{"compound": "orthorhombic ordered Mg0.5Zn0.5O", "space_group": "Pmc21", "system": "Pd replacing Zn, ordered alloy", "method": "r2SCAN", "nearest-neighbor Pd-O distance (charge state +2) [Å]": 2.03, "distance of the Pd atom from the lattice site, charge +2 [Å]": 0.28, "nearest-neighbor Pd-O distance (charge state 0) [Å]": 2.15, "distance of the Pd atom from the lattice site, charge 0 [Å]": 0.20, "nearest-neighbor Pd-O distance (charge state -1) [Å]": 2.10, "distance of the Pd atom from the lattice site, charge -1 [Å]": 0.60}
{"compound": "cubic Sc2O3", "space_group": "Ia-3", "system": "Pd replacing Sc, lattice site of multiplicity 8 and Wyckoff letter a, bonded to 6 O, bond lengths averaging 2.12 Å", "method": "HSE06", "remark": "this charge state isn't settled", "nearest-neighbor Pd-O distance (charge state +3) [Å]": 2.01, "distance of the Pd atom from the lattice site, charge +3 [Å]": 0.02}
{"compound": "ordered Hf0.5Zr0.5O2", "space_group": "Cmmm", "system": "Pd replacing Zr", "method": "HSE06", "remark": "this charge state isn't settled", "nearest-neighbor Pd-O distance (charge state +2) [Å]": 1.95, "distance of the Pd atom from the lattice site, charge +2 [Å]": 0.18, "nearest-neighbor Pd-O distance (charge state +1) [Å]": 1.96, "distance of the Pd atom from the lattice site, charge +1 [Å]": 0.01}
{"compound": "alpha-TeO2", "space_group": "P41212", "system": "Pd on Te's site", "method": "r2SCAN", "remark": "this charge state isn't settled", "nearest-neighbor Pd-O distance (charge state 0) [Å]": 1.93, "distance of the Pd atom from the lattice site, charge 0 [Å]": 0.23, "nearest-neighbor Pd-O distance (charge state -1) [Å]": 1.96, "distance of the Pd atom from the lattice site, charge -1 [Å]": 0.44, "nearest-neighbor Pd-O distance (charge state -2) [Å]": 2.02, "distance of the Pd atom from the lattice site, charge -2 [Å]": 0.62}